Calculated properties

When Al(Me-amd) adsorbed on Ru(10-11) (Me-amd: N,N'-dimethylacetamidinate) is calculated with rev-vdW-DF2, the net Bader charge on the adsorbate is 0.59 e, the work function change on adsorption (one adsorbate per 0.93 nm²) is -1.29 eV and the highest harmonic wavenumber of the adsorbate is 3026 cm-1.